* Pt(111)/a-HfO<sub>2</sub>/Pt(111), H on O's site (1.9 Å into the amorphous HfO2 from the electrode's outer plane; nearest its centre are H at 0.0 Å, O at 1.0 Å and Pt at 2.1 Å) in a stack: PBEsol on r²SCAN geometries (remark: atoms' shifts narrowly missed their lab check; one small model of the interface; the stack has a lower, rebuilt form; includes a wider rearrangement of the stack; atoms move off their sites) initial-state Pt 4f BE with the defect minus that without it, for one atom 3.6 Å from the defect center -0.42 eV, initial-state O 1s BE with the defect minus that without it, for one atom 3.6 Å from the defect center 0.02 eV, initial-state Pt 4f BE with the defect minus that without it, for one atom 3.7 Å from the defect center -0.01 eV, initial-state Pt 4f BE with the defect minus that without it, for one atom 3.9 Å from the defect center 0.05 eV